CuIrS2 (P2/m) | HSE06 | calculated minimum direct band gap: 1.23 eV | calculated band gap with SOC: 1.06 eV | calculated minimum direct band gap with spin-orbit coupling: 1.29 eV